DFT results

formula  system  functional  Au–N(ligand ring) bond length (mean) [angstrom]  H-bond count with outer waters (solute as donor)  hydrogen-bond number NHB (donor: outer waters, acceptor: solute)
aqueous-phase [Au(C2H2N3)2]−  linear, singlet, ligand bound by 2 ring N; ligand, in any protonation state: 1,2,4-triazole  B3LYP-D4/C-PCM with 12 explicit outer waters  2.025  0.00  6